MgNiO3 [Pnma] by HSE06 => computed smallest direct gap 1.206 eV
Mg4YAg [Pmma], (001) surface, 22.9 Å film by HSE06 => work function 3.31 eV
YNp3Sb4 [Pm-3m] by LDA (remark: doubtful: it includes the strain energy of another functional's geometry) => energy of formation -0.08 eV/atom
CdZn4Se2Te3(010) surface [Cm], slab thickness = 4.2 Å by HSE06 => surface energy 0.22 J/m2
Cd2SSe [Pmmn] by SevenNet-l3i5 (machine-learned potential) => volume 22.3 Å³/atom
SrAu3Sn3(010) surface [Pmmn], slab thickness = 11.2 Å by SOGGA => density of states within about 0.2 eV of the Fermi level 0.369 states/eV per atom
ZrNb3CN3(11-20) surface [P3m1], slab thickness = 6.1 Å by HSE06 => density of states within about 0.2 eV of the Fermi level 0.400 states/eV per atom
Mg3Y2Co2 [Cmmm] by PBEsol => lattice constant a 3.725 Å, lattice constant b 20.95 Å, lattice constant c 3.763 Å, density 4.169 g/cm³, mean distance to the nearest neighbour 2.706 Å, shortest distance between two atoms 2.278 Å
Cd4Hg2SeSTe4 [C222] by r2SCANh => computed band gap 0.82 eV
Na3BrI2 [I4/mmm] by BLYP (remark: doubtful: it includes the strain energy of another functional's geometry) => energy of formation -1.48 eV/atom
Ti3Mo3Al2 [R32] by TM => density of states within about 0.2 eV of the Fermi level 1.139 states/eV per atom
Sn3Se4, Ga replacing Sn (GaSn) (site 1 of 2) in a sheet, site fraction 1/12 by r2SCAN (remark: doubtful: the cells may differ in a second way, such as a distortion that only some of them made, so their differences needn't come from the stated change) => density of states within about 0.4 eV of the Fermi level 0.226 states/eV per atom